Computed values

Q: What does r2SCAN give for SrS (Pm-3m) (at 1.5 GPa)?
A: The hole mass (harmonic mean over directions) is 0.441 m_e.